DFT results

| formula | symmetry | theory | remark | result |
|---|---|---|---|---|
| orthorhombic Y$_6$CuAg$_5$ | No. 71 | r²SCAN | metallic, and in good metals electrons carry most of the heat | Pugh's ratio B/G 2.40; P-wave velocity V$_P$ 4.09 km/s; S-wave velocity V$_S$ 2.12 km/s; average speed of sound 2.37 km/s; T$_{Debye}$ 247 K; amorphous limit of the lattice thermal conductivity 0.57 W m-1 K-1 |
| triclinic NH$_4$Mg(HSO$_4$)(SO$_4$)·2H$_2$O | No. 2 | r²SCAN+rVV10 shifted to the HSE06 gap | - | E$_{onset}$ (direct absorption, α = 1/μm) 8.69 eV; calculated absorption edge offset above E$_g$ 1.23 eV; E$_{onset}$ (direct absorption, α = 10/μm) 9.63 eV; absorption coefficient at 589 nm from direct transitions 0.00 per μm; photovoltaic efficiency limit of a 0.5 μm film from direct optical transitions 0.0 % |
| cubic MgRhIrZn | No. 216 | r²SCAN | - | plasma frequency ω$_p$ 7.33 eV; Fermi velocity v$_F$ (rms) 7.30 ×10⁵ m/s; ρ$_0$ × λ 7.12 ×10⁻¹⁶ Ω m² |
| orthorhombic ScPt$_2$Cu | No. 47 | r²SCAN | - | electric field gradient V$_{zz}$ at Sc -2.55 ×10²¹ V/m²; η$_Q$(Sc) 0.35; abs(C$_Q$) for Sc 13.6 MHz; highest NQR transition frequency for Sc 2.88 MHz; electric field gradient V$_{zz}$ at Cu 3.38 ×10²¹ V/m²; η$_Q$(Cu) 0.21 |
| YSc3Se4 | Cmmm | r²SCAN | - | spectral width of the indefinite-permittivity range 0.00 eV; mean interband ε″ (800–2500 nm) 3.4 |
| hexagonal SrAuIn | No. 189 | r²SCAN | - | partial DOS of Sr 4d states at E$_F$ per eV and Sr atom 0.57; partial DOS of Au 5d states at E$_F$ per eV and Au atom 0.072; partial DOS of In 5s states at E$_F$ per eV and In atom 0.036; partial DOS of In 5p states at E$_F$ per eV and In atom 0.68 |
| tetragonal SrRhAs | No. 109 | r²SCAN | - | E$_{form}$ -0.95 eV atom⁻¹ |
| Ta2CrB6 | P6/mmm | r²SCAN | - | Bader volume averaged over Ta sites 11.2 Å^3; Bader volume averaged over Cr sites 8.6 Å^3; Bader volume averaged over B sites 8.0 Å^3 |
| triclinic Na$_6$VF$_{12}$ | No. 2 | r²SCAN | - | ΔE$_{hull}$ 56 meV atom⁻¹; cohesive energy 3.92 eV atom⁻¹; D$_{calc}$ 2.72 g/cm³ |
| orthorhombic Pu$_3$O$_8$ | No. 36 | r²SCAN+U | - | max. atomic-sphere spin moment m$_s$ 2.76 Bohr magnetons; altermagnetic stabilisation energy, min E$_{other}$ − min E$_{AM}$ -11 meV per magnetic atom |
| tetragonal LaIrAsO | No. 129 | r²SCAN | - | plasma frequency ω$_p$ 3.21 eV; Fermi velocity v$_F$ (rms) 5.05 ×10⁵ m/s; ρ$_0$ × λ 24.2 ×10⁻¹⁶ Ω m²; lowest Drude plasma frequency 0.71 eV; largest principal plasma frequency 3.91 eV; best-axis ρλ 16.5 ×10⁻¹⁶ Ω m² |
| orthorhombic Pd$_2$S$_3$ | No. 59 | r²SCAN+SOC | - | hole-band spin splitting 0.00 meV; linear-in-k valence-band spin-splitting parameter 0.00 eV Å; CB spin splitting 0.00 meV; spin-splitting strength α in the conduction band 0.00 eV Å |
| Mg5Rh6Sb | Immm | r²SCAN | - | Re ε$_r$ at 633 nm wavelength -4.5; imaginary part of the dielectric function at 633 nm 17 |
| tetragonal AgTeSe$_2$ | No. 123 | r²SCAN+rVV10 | - | σ$_{abs}$/V for a small spherical nanoparticle in water at λ = 400–700 nm 27 μm²/μm³; σ$_{abs}$/V for a small spherical nanoparticle in water at λ = 700–1350 nm 1.3 μm²/μm³ |
| monoclinic Sr$_2$MnSnCl$_8$ | No. 10 | r²SCAN+U+rVV10 | - | abs(C$_Q$) for Mn 8.42 MHz; highest NQR transition frequency for Mn 2.46 MHz; electric field gradient V$_{zz}$ at Sn 4.64 ×10²¹ V/m²; η$_Q$(Sn) 0.12 |
| monoclinic Ta$_2$Se$_2$S | No. 11 | r²SCAN | - | volume per atom 19.5 Å3/atom |